Computed values

* bare α-Al2O3(0001), surface Al atom (bonded to 3 O, and to C of the adsorbate; 0.4 Å above the adsorbate-free surface's top heavy atom) beside reacted GaEt3 (split into C4H10Ga (on Al and O) and C2H5 (on Al)), coverage 0.73 per nm²: r²SCAN+rVV10 (remark: other products may be lower) shortest bond length Al-O 1.70 Å, longest bond length Al-O 1.80 Å, bond length Al-C (to the adsorbate) 2.08 Å